Calculated properties

TiWCN in No. 31 by OFR2 (remark: doubtful: it includes the strain energy of another functional's geometry) => formation enthalpy -0.79 eV per atom
Bi3Sb2Te in P-3m1 by GGA-PBEsol => formation enthalpy -0.03 eV per atom